First-principles data

Cu4O3 (I41/amd) was studied in Boltzmann equation in r2SCAN+U (remark: without scattering by spins), where its ratio of the lattice thermal conductivity in r2SCAN+U at 300 K in the best direction to that in the worst equals 1.36, its lattice thermal conductivity in r2SCAN+U at 300 K in the worst direction equals 12.51 W/(m K) and its mean lattice thermal conductivity at 300 K by the Boltzmann equation in r2SCAN+U equals 15.49 W/(m K).
Within Boltzmann equation in r2SCAN+U, magnesium zinc nickel oxide (Mg₃₀ZnNiO₃₂) (P4/mmm, No. 123) (remark: without scattering by spins) is found to have a ratio of the lattice thermal conductivity in r2SCAN+U at 300 K in the best direction to that in the worst of 1.02, a lattice thermal conductivity in r2SCAN+U at 300 K in the worst direction of 30.68 W/(m K) and a mean lattice thermal conductivity at 300 K by the Boltzmann equation in r2SCAN+U of 30.87 W/(m K).
BaCu(AsO₄)F (P2₁2₁2₁, No. 19) was studied in Boltzmann equation in r2SCAN+U (remark: without scattering by spins), where its ratio of the lattice thermal conductivity in r2SCAN+U at 300 K in the best direction to that in the worst equals 1.54, its lattice thermal conductivity in r2SCAN+U at 300 K in the worst direction equals 1.05 W/(m K) and its mean lattice thermal conductivity at 300 K by the Boltzmann equation in r2SCAN+U equals 1.41 W/(m K).
Within Boltzmann equation in r2SCAN+U, ilmenite-type MnSnO3 (R-3) (remark: without scattering by spins) is found to have a ratio of the lattice thermal conductivity in r2SCAN+U at 300 K in the best direction to that in the worst of 1.33, a lattice thermal conductivity in r2SCAN+U at 300 K in the worst direction of 7.04 W/(m K) and a mean lattice thermal conductivity at 300 K by the Boltzmann equation in r2SCAN+U of 8.58 W/(m K).